Computed values

Within r2SCAN, orthorhombic Cu3TaS2Te2 (Cmm2) is found to have a lowest zone-centre optic mode frequency (negative when imaginary) of 69.50 cm-1, a ⟨ε∞⟩ of 7.215 and a direction-averaged n(0) of 2.686.
Within PBEsol, orthorhombic RbNaAuSb (Ama2) is found to have a lowest zone-centre optic mode frequency (negative when imaginary) of 32.74 cm-1.